[HSE06 ΔSCF on r2SCAN geometries] In-Ga-O in the amorphous phase (In:Ga at. ratio 1:5), Ga atom (neighbours O at 1.84, 1.93, 1.96 and 1.98 Å; H at 1.71 Å; nearest metal Ga at 2.66 Å; 1.71 Å from the defect) at interstitial H (charge -1; as H on metal; nearest metals Ga at 1.7 Å, Ga at 1.8 Å, Ga at 2.7 Å, Ga at 3.2 Å and Ga at 3.2 Å) (remark: not checked against measurements; a learned potential made the glass; usually not the lowest form at this charge; without the cell's charged background, about 0.2 eV higher per unit of positive charge): XPS chemical shift ΔE_b of the Ga 2p level relative to its mean in the defect-free film = -0.34 eV
[r2SCAN ΔSCF] Ga-Zn-O in the amorphous phase (Ga:Zn at. ratio 2:1), Ga atom (with a share of the trapped electrons; neighbours O at 1.87, 1.90 and 1.91 Å; nearest metal Ga at 2.41 Å; 2.29 Å from the defect) at interstitial H (charge -1; as a hydroxyl; nearest metals Ga at 2.3 Å, Zn at 2.5 Å, Ga at 2.7 Å, Zn at 2.8 Å and Ga at 2.9 Å) (remark: not checked against measurements; a learned potential made the glass; metals trap two of the electrons; without the cell's charged background, about 0.2 eV higher per unit of positive charge): XPS chemical shift ΔE_b of the Ga 2p level relative to its mean in the defect-free film = -0.64 eV